With HSE06, we obtain for wolframite-type magnesium tungsten oxide (biaxial ε∥ = +1%, (001) plane) an electron band mass of 2.01 m0.
With r²SCAN, we obtain for Pb3ZnS2Se2 (space group R3m) an electron band mass of 0.26 m0.